Crystal & Symmetry & Case & Method & Remark & Result \\
\hline
hydroxylated monoclinic ZrO2 (-111) facet with 4.5 μ-OH groups per nm² & - & N atom (in C6H6N; bonded to H and C, and to Zr of the surface) of the adsorbed product of the step OH* + aniline → NHPh* + H2O, surface coverage 0.75 nm⁻² & r²SCAN on r²SCAN+rVV10 geometries & the product may have lower forms & initial-state Bader charge of N (no core hole) -1.38 e; atoms-in-molecules (AIM) charge on N with the core vacancy present and its charge counted -1.29 e; adsorbate's uptake of Bader electrons in response to core ionisation (overstates the charge transfer) 0.26 \\
amorphous InGaZnO4 of low density (5.24 g/cm³) & - & O atom (bonded to 1 Ga and 2 Zn; to 1 In, 1 Ga and 2 Zn without the defect; 2.41 Å from the defect) at interstitial H (charge -1; as a hydroxyl; nearest metals Ga at 2.4 Å, Zn at 2.5 Å, Ga at 3.1 Å, Ga at 3.6 Å and Zn at 3.6 Å) & r2SCAN & not checked against measurements; a learned potential made the glass; it may ionize in a larger cell; metals trap two of the electrons, and in HSE06 such forms are almost never as stable as charge +1; includes a lasting rearrangement of the glass; without the cell's charged background, about 0.2 eV higher per unit of positive charge; with the core hole its sign may differ & initial-state chemical shift of the O 1s binding energy from its mean in the defect-free film -1.17 eV; change in the atom's initial-state O 1s binding energy on introducing the defect -0.83 eV \\
one Ne atom on free-standing monolayer h-BN with a six-atom hole (one ring) whose 6 rim atoms each carry one H & - & - & RPBE-D3(0) on r²SCAN+rVV10 geometries & r2SCAN+rVV10 missed its lab check on the few such cases measured; partly strain, at r2SCAN+rVV10's lattice constant & saddle-point energy for passage through the sheet, referenced to the gas phase 0.60 eV; diffusion barrier through the sheet, starting from the physisorption site 0.65 eV \\
β-silicon nitride & - & V_N, charge +2, spin 1/2, on the N site with 3 Si at a mean 1.73 Å, about Cs symmetry, nucleus: N with 3 Si at 1.68 to 1.76 Å, 1.68 Å from the atom with the most spin, mean of 4 alike & PBEsol on HSE06 geometries & this charge is never the stable one & ¹⁴N isotropic hyperfine coupling constant 3.61 MHz; ¹⁴N anisotropic hyperfine constant b (A∥ = a + 2b) 1.17 MHz; C_Q(¹⁴N) -2.03 MHz; N↑ − N↓ in the atom's Voronoi cell 0.023 electrons \\
protonolysis reaction MoO2Br2(g) + HCl(g) → MoO2BrCl(g) + HBr(g) & - & - & ωB97X-D3(BJ) & - & molar activation entropy from infinitely separated reactants along the singlet reaction path at 1 bar and 298 K -145.5 J/(mol K); change in zero-point energy on going from the free reactants to the singlet transition state -3.4 kJ mol⁻¹ \\
rutile stannic oxide & P42/mnm, No. 136 & Ga_Sn, charge 0, spin 1/2, about C2v symmetry, nucleus: Sn with 6 O at 2.05 to 2.09 Å, 4.75 Å from the atom with the most spin & DD-PBE0 on HSE06 geometries & - & N↑ − N↓ in the atom's Voronoi cell -0.001 electrons \\
initially bare Al(110), after adsorbing 8.9 Cl per nm² & - & removal of one surface atom as AlCl2(g), 0.90 nm² cell & RPBE//r²SCAN+rVV10 & not checked against measurements; a rebuilt layer, which a real surface needn't reach; an upper bound & removal energy at the easiest site found, with any ligands taken from the surface 1.87 eV \\
aqueous half-reaction [SnCl2(OH)2(H2O)2] + 2 e⁻ ⇌ [SnCl2(OH)2]²⁻ + 2 H2O & - & - & ωB97M-V/C-PCM//B3LYP-D4 with no outer waters and a literature proton hydration energy & the same calculation in ωB97M-V/SMD missed its lab check & E°_red (vs. SHE) 0.03 V \\
gas-phase dissociative electron attachment e⁻ + Mo(EtCp)(NO) → Mo(NO) + EtCp⁻ & - & - & PBE0-D3(BJ)//ωB97X-D3(BJ) & not checked against measurements; a ground state's spin is unsure & 0 K thermochemical limit for the reaction 1.90 eV \\
Pt2Ga & Pmma & r2SCAN structure, axes b < c < a & HSE06 & - & areal ballistic conductance for transport normal to the (111) plane 0.142 ×10¹⁵ S/m² \\
thermal ALD Ru on Ru(0001), pulse sequence RuF5 → HI → H2 & - & doses: 10 Pa for 2 s then 100 Pa for 10 s then 100 Pa for 10 s, with 5 s purges & a mean-field microkinetic model on r²SCAN+rVV10//rev-vdW-DF2 (worse than guessing on published processes) & this model missed its lab check; no growth of Ru; that may be false, as this functional puts deposition too far uphill; a gap in growth may be false, as a full layer can jam in the model & net growth per cycle of ruthenium at a deposition temperature of 300 °C 0.039 atoms/nm² \\
gas-phase reaction Zn(C2H5)(acac) → Zn(C2H5)(CH3) + CH3C(O)CHCO & - & acac: acetylacetonate & ωB97M(2)//PBE0-D3(BJ) & the same calculation in ωB97M-V missed its lab check on main-group barriers; a bond opens before this saddle, over an unknown barrier & ΔH‡_298 (single step) 243.4 kJ mol⁻¹ \\
layered hexagonal Al0.67Sc0.33N (layers constrained to be planar) doped with 12.5% Be on the cation sublattice and charge-compensated by 4.17% vacancies on the N sublattice & - & zero pressure, one Al26Sc16Be6N46 SQS & r2SCAN & the same calculation in HSE06 missed its lab check & calculated band-gap energy (counting any defect levels) 1.0 eV \\
polar o-phase HfO2:Ce (12.5% of cations) with the Ce atoms clustered on neighbouring sites & - & cell and ions relaxed to zero stress, Hf28Ce4O64 cell, single-domain state, 1 along the long axis, 3 along P measured from the fluorite phase & PBEsol & not checked against measurements & elastic tensor component C11 358 GPa; elastic tensor component C22 385 GPa; elastic tensor component C33 377 GPa; elastic tensor component C23 135 GPa; elastic tensor component C13 121 GPa; elastic tensor component C12 147 GPa \\
gas-phase DEA reaction e⁻ + OsO → Os + O⁻ & - & - & CCSD(T)//ωB97X-D3(BJ) & not checked against measurements; some of this molecule's thresholds have a large triples correction; a ground state's spin is unsure; lacks the spin-orbit correction & 0 K thermochemical limit for the reaction 3.59 eV \\
the aqueous cleavage of the Sn-O bond of Sn(OH)3-OGa(OH)2(H2O) (a cluster model of an oxide of In, Ga, Zn or Sn, such as IGZO or ITO) by oxalic acid & - & 3 further explicit waters, etchant at 1 mol/L, a path on which the metal first binds the new group & ωB97M-V/C-PCM//B3LYP-D4 & this method missed its lab check; the metal has fewer neighbors than in many solids, so may react far more easily than its film; the metal may hold too few waters; ωB97M-V's barriers on metals are below measured ones; forms with a further bridge, which can be much lower, were left out & largest free energy barrier at 25 °C measured from the reactants or any preceding minimum 63.3 kJ mol⁻¹; base-10 logarithm of the per-bond Eyring rate in s⁻¹ at 25 °C and an etchant concentration of 1 mol L⁻¹ 1.7 \\